At the LAK on r²SCAN geometries level, an In atom (bonded to 6 O at 2.08 to 2.35 Å) in amorphous oxide with a metal composition of In:Ga:Zn = 3:2:1 (defect-free, quenched sample 3) (remark: such values missed their lab check, which had only other elements; a learned potential made the glass) shows a ¹¹⁵In quadrupole coupling C_Q (eQV_zz/h) of -237 MHz.
At the ωB97M-V/SMD//B3LYP-D4 level, the third intermediate in the aqueous cleavage of the Si-O bond of Si(OH)F2-OH by water (helped by H3PO4) (3 further explicit waters, etchant at 1 mol/L, associative path; at this point: adduct) shows a Wiberg bond index (WBI) for the Si-O bond to the departing group of 0.44, an intrinsic atomic orbital partial charge on the central silicon atom of 1.99 e and a q_IAO(leaving O) of -0.72 e.
According to r2SCAN, mode I cleavage on (111) in gallium sesquioxide [C2/m] (β-gallia-type structure, axes b < c < a, β = 104°, cut between atomic planes 1.16 Å apart, with O outermost on both sides) (remark: not checked against measurements) has a sum of the unrelaxed surface energies of the two cleavage faces (γ1 + γ2) of 4.09 J m-2, a peak tensile stress in unrelaxed cleavage of 33.6 GPa, a displacement jump at peak traction of 0.45 Å and an unrelaxed cleavage energy per broken bond of 1.76 eV.
At the HSE06-D3(BJ)//r²SCAN+rVV10 level, the reaction Co* + 2 Cl* + 2 N2H4(g) → Co vacancy + CoCl2(N2H4)2(g) at a top Co atom (originally bonded to 5 Cl) on (10-14) surface of CoCl2 (1.49 nm² cell) (remark: not checked against measurements; another spin state is close in energy) shows a ΔE_rxn per atom removed (overall reaction) of 0.52 eV.
According to ωB97M-V//r²SCAN+rVV10, the ligand transfer F* + Al(C2H5)3 → C2H5* + AlF(C2H5)2, which hands C2H5 to a top Al atom (originally bonded to 2 O and 2 F) on amorphous Al2O3 with 7.2 F per nm² (1.11 nm² cell) (remark: not checked against measurements; one patch of a glass that a learned potential made; the surface is metastable, as it has a lower form) has a lowest bound-state energy found, referenced to the separated reactants of -2.15 eV and an energy change from the most tightly bound state found to the separated products of 1.82 eV.
At the r2SCAN level, Cl-doped GaN (P63mc, 2.78% of N sites substituted, 1.2×10²¹ cm⁻³) (periodic array of neutral dopants, at the undoped r2SCAN lattice, no spin-orbit coupling) (remark: not checked against measurements) shows a band velocity renormalization v/v_undoped at the Fermi surface (corrected for Brillouin-zone folding) of 0.94, a spectral weight retained by the unfolded band at EF of 80 %, a chlorine admixture in the band at the Fermi energy of 0.7 % and a Fermi-surface band character from the original atom on the dopant site, before substitution of 1.8 %.
According to HSE06, the C-site vacancy in the interface region of SiO2 on a 4H-SiC(1-100) substrate (3.8 Å into the 4H-SiC from interface 2, at a site bonded to 4 Si) (remark: one site in one model; this method missed its lab check) has an a_iso (29Si, atom with the most spin, q = +1) of -244.9 MHz.
According to PBE0-D3(BJ)//ωB97X-D3(BJ), the gas-phase ligand exchange VOCl3 + SiH(CH3)3 → VH(O)Cl2 + SiCl(CH3)3 (remark: not checked against measurements) has a reaction enthalpy ΔHr (298 K) of 20.6 kJ/mol.